{"compound": "β-HfNI", "system": "nanosheet, 2 monolayers", "method": "PET-OMat-S+D3(BJ) (machine-learned potential)", "energy of cleavage [J m-2]": 0.39}
{"compound": "2H-WTe2", "space_group": "P63/mmc", "system": "sheet, 1 layer", "method": "rev-vdW-DF2", "energy of cleavage [J m-2]": 0.34}